Formula, Case, Method, "Si-H distance at the transition state (a bond that the reaction forms, shorter of two) [Å]", "Si-H distance at the transition state (a bond that the reaction forms, longer of two) [Å]", Scissile H–H bond length in the transition-state geometry [Å], Scissile Si–Si bond length in the transition-state geometry [Å], Lower bound on the imaginary frequency of the transition state [cm-1]
H-Si(110) surface with each top Si atom singly terminated, "etch step (*Si)(*SiH)2SiH + H2(g) → (*SiH)2SiH2 + *SiH (H2 breaking the Si-Si back bond), 1.25 nm² cell", r2SCAN+rVV10, 1.75, 2.15, 0.89, 3.08, 935